- Si3Ge2Sn [P3m1], (11-20) surface, 4.0 Å film, hydrogen-capped: HSE03 electron affinity 2.74 eV
- CuAsN2 [I-42d, tetragonal], (110) facet, film 8.0 angstroms in thickness: LDA mean distance to the nearest neighbour 1.824 Å, distance between the film's outermost nuclei 6.861 Å, shortest distance between two atoms 1.785 Å
- Pb4TeS3 [Pm-3m, cubic]: HSEsol (remark: doubtful: it includes the strain energy of another functional's geometry) energy of mixing from PbS and PbTe in the Fm-3m structure 79.78 meV/atom
- Ge3C2S2 [P3, trigonal], neutral C self-interstitial, 28-atom supercell: BLYP (remark: doubtful: the cells may differ in a second way, such as a distortion that only some of them made, so their differences needn't come from the stated change) density of states within about 0.4 eV of the Fermi level 0.007 states/eV per atom
- HfThSi2O8 [I-4m2, tetragonal], (100) facet, film 10.3 angstroms in thickness: PBEsol electron affinity 2.83 eV
- Rb2PdAgF6 [I4/mmm, tetragonal], (100) facet, film 9.2 angstroms in thickness: r2SCAN density of states within about 0.2 eV of the Fermi level 0.331 states/eV per atom
- Ti2GaAl [Pmmm, orthorhombic], (110) facet, film 6.9 angstroms in thickness: PBE surface energy 1.60 J/m2
- β-TaNO [P2_1/c, monoclinic]: HSEsol theoretical widest gap near the Fermi level 2.994 eV, theoretical gap between filled and empty levels 2.994 eV; vs expt.: band gap 2.29 eV